non-spin-polarized r²SCAN+rVV10//rev-vdW-DF2 predicts that the reaction Cu(vtms)* → Cu* + vtms* on θ-CuAl2(101) (vtms: vinyltrimethylsilane, SiC5H12) (remark: the same calculation in rev-vdW-DF2 missed its lab check; these minima needn't be the lowest) has a forward barrier from the local minimum just before the transition state of 0.509 eV and a reverse barrier from the local minimum just after the transition state of 0.225 eV.